{"formula": "AlN", "case": "pair made of substitutional Ti on the Al site and substitutional Y on the Al site, charge 0, spin 1/2, about Cs symmetry, nucleus: N with 3 Al at 1.90 to 1.92 Å, 1 Ti at 2.05 Å and 1 Y at 2.90 Å, 2.05 Å from the atom with the most spin", "xc": "r2SCAN on HSE06 geometries", "remark": "in a test radical the isotropic part was over 25% off the all-electron value", "¹⁴N Fermi contact hyperfine constant [MHz]": -0.82, "axial part b of the ¹⁴N hyperfine interaction (A∥ = a_iso + 2b) [MHz]": 1.56}
{"formula": "chlorinated monoclinic-phase HfO2(-111), 2.3 nm⁻² terminal Cl plus 6.9 nm⁻² bridging Cl", "case": "one impact of a neutral 50 eV Ar atom, incident along the normal, on a line that passes 0.48 Å from Cl 1.1 Å above the top and 1.72 Å from Hf 0.6 Å below the top, slab at 0 K, depths below the host's highest atom, negative above it", "xc": "r2SCAN molecular dynamics", "remark": "one trajectory, not a mean", "E_kin,slab(t = 0.8 fs) [eV]": 0.00, "E_kin,slab(t = 5 fs) [eV]": 0.00, "E_kin,slab(t = 9.2 fs) [eV]": 0.01, "E_kin,slab(t = 13.5 fs) [eV]": 0.35, "E_kin,slab(t = 18.6 fs) [eV]": 7.88, "E_kin,slab(t = 27.7 fs) [eV]": 32.85}
{"formula": "PtAl2", "sg": "Fm-3m, no. 225", "case": "vacancy-assisted Si migration, on Al's site, paired with a vacancy of Al", "xc": "PBEsol on r2SCAN geometries", "remark": "not checked against measurements", "solute–vacancy binding enthalpy at 0 K (positive when the pair is bound) [eV]": 0.13}
{"formula": "SiC", "sg": "P63mc, no. 186", "case": "wurtzite structure, in tension along [10-10], other stresses relaxed", "xc": "r2SCAN", "minimum eigenvalue of the acoustic tensor at 15% tensile strain [GPa]": 107.0}
{"formula": "CaNiIn4", "sg": "Cmcm, no. 63", "case": "(101) top surface, current in that plane and perpendicular to [10-1], single crystal with fully diffuse surfaces", "xc": "r2SCAN + a Boltzmann size-effect model", "remark": "not checked against measurements; its bulk resistivity comes from a calculation that missed its lab check", "295 K resistivity of a 5 nm-thick film [micro-ohm cm]": 40.3, "295 K resistivity of a 10 nm-thick film [micro-ohm cm]": 31.2, "295 K resistivity of a 20 nm-thick film [micro-ohm cm]": 26.2}
{"formula": "bilayer of GaSe-type GaInSe2 (Se-In-Ga-Se from the bottom) on GaSe-type GaInSe2 (Se-Ga-In-Se from the bottom) in AbbA BccB stacking", "case": "sites lettered from the bottom, anions in capitals", "xc": "r2SCAN+rVV10", "remark": "not checked against measurements", "energy of the top of the valence band measured from the vacuum level on the upper side, at 0.18 of the distance from Γ to K [eV]": -5.747, "layer-resolved VBM weight (layer 1, numbered bottom to top) [%]": 50, "layer-resolved VBM weight (layer 2, numbered bottom to top) [%]": 50, "energy of the conduction band bottom at the zone centre with the top-side vacuum level set to zero [eV]": -4.199, "projected weight of the lowest-energy conduction band state on layer 1 from the bottom [%]": 50, "projected weight of the lowest-energy conduction band state on layer 2 from the bottom [%]": 50}
{"formula": "InGaZnO4 in a low-density amorphous state at 4.75 g/cm³", "case": "O atom (neighbours Ga at 1.83 Å (which has 3 O), In at 2.03 Å (5 O), Zn at 2.10 Å (4 O); 3.14 Å from the defect) at an O vacancy (charge 0; the missing O was bonded to 1 In, 1 Ga and 1 Zn; nearest metals In at 1.6 Å, Ga at 1.7 Å, Zn at 1.8 Å, In at 3.7 Å and Zn at 4.0 Å), 1 eV broadening, energy scale calibrated to ZnO's measured peak", "xc": "r2SCAN with half a core hole", "remark": "such values missed their lab check; a learned potential made the glass", "leading-edge position of the O K-edge XAS at σ_abs = 0.25 Mb [eV]": 530.48, "centroid energy of the O K-edge absorption spectrum between 528 and 548 eV [eV]": 538.61, "O K-edge XANES peak energy (peak 1 of 3) [eV]": 531.3, "O K-edge absorption peak energy (2nd of 3 peaks) [eV]": 536.8, "position of the 3rd of 3 oxygen K-edge X-ray absorption peaks [eV]": 539.2}
{"formula": "reaction ReOF5(g) + e⁻ → ReOF4⁻(g) + F(g)", "xc": "CCSD(T)//ωB97X-D3(BJ)", "remark": "not checked against measurements; some of this molecule's thresholds have a large triples correction", "thermodynamic threshold (T = 0 K) [eV]": -0.12}